1. Zr4PtAg (space group P4/mmm): PET-MAD-S 1.6 (machine-learned potential) compression modulus 103 GPa
2. RhPt (space group P4/nmm, No. 129), neutral vacant Rh site, 32-atom supercell, Rh-rich conditions: PET-OMat-S (machine-learned potential) E_form 1.3 eV